1. 180-degree domain wall lying in (010) in ferroelectric Pca21 ZrO<sub>2</sub>, Pbca-type wall, reversed tetragonal mode, unshifted polar layers, under +3% a-axis and 0% b-axis strain: LDA on r²SCAN+rVV10 geometries (remark: not checked against measurements) domain-wall energy -7 mJ/m²
2. 180° domain boundary on (21-30) in wurtzite CuBr, IDB* wall with one kink per 2.5 unit cells, moving by kink propagation: HSE06 on r²SCAN+rVV10 geometries (remark: not checked against measurements; the cell's two walls may interact; the functionals may have ended in unlike forms of the wall) domain-wall energy 185.4 mJ/m²
3. the 180° domain wall on (10-10) in wurtzite Al0.741Zn0.130Ti0.130N, the zigzag inversion boundary IDB*, one random arrangement of 216 sites: LDA on r²SCAN+rVV10 geometries (remark: not checked against measurements) domain-wall energy 202 mJ/m², average domain wall migration barrier per unit area for a one-step advance of a flat wall 369 mJ/m²
4. the 180° domain wall on (100) in polar orthorhombic (Pca21) Hf0.5Zr0.5O2, with the tetragonal pattern kept and the polar layers shifted by half a cell, cations ordered in planes that alternate along a: r²SCAN+rVV10 (remark: not checked against measurements; the functionals may have ended in unlike forms of the wall) domain-wall energy 435.5 mJ/m²